First-principles data

monoclinic ordered Sn0.8Ge0.2Se2 (space group C2/m, #12), ultrathin sheet, 2 layers thick by HSE06+D3 => energy of cleavage 0.23 J m-2
triclinic HgHI (space group P1, #1), ultrathin sheet, 2 layers thick by rev-vdW-DF2 => energy of cleavage 0.09 J m-2